First-principles data

With r²SCAN, we obtain for Ni2Co3Y (P6/mmm, hexagonal) a logarithmic derivative of the magnetic moment with respect to volume of 0.78 and a bulk modulus B of 137 GPa.

Calculations on GdCoC (P42/mmc) with r²SCAN yield a logarithmic derivative of the magnetic moment with respect to volume of 0.30 and a bulk modulus B of 128 GPa.

Calculations on ScYC (C2/m, monoclinic) with r2SCAN+rVV10 yield a logarithmic derivative of the magnetic moment with respect to volume of 0.60 and a bulk modulus B of 71.0 GPa.

Calculations on LaYCo (Cm) with r²SCAN yield a logarithmic derivative of the magnetic moment with respect to volume of 1.41 and a bulk modulus B of 37.1 GPa.

With r2SCAN+rVV10, we obtain for Bi2GaLa5 (Pbam, orthorhombic) a logarithmic derivative of the magnetic moment with respect to volume of 3.45 and a bulk modulus B of 45.5 GPa.

With r²SCAN, we obtain for Ca5LaMg4 (P4/mmm) a logarithmic derivative of the magnetic moment with respect to volume of 0.39 and a bulk modulus B of 24.6 GPa.

Calculations on CoZr4P (P4/mcc, tetragonal) with r²SCAN yield a logarithmic derivative of the magnetic moment with respect to volume of 6.70 and a bulk modulus B of 128 GPa.

Calculations on C14 Be2Fe (P63/mmc, hexagonal) with r²SCAN yield a logarithmic derivative of the magnetic moment with respect to volume of 0.87 and a bulk modulus B of 154 GPa.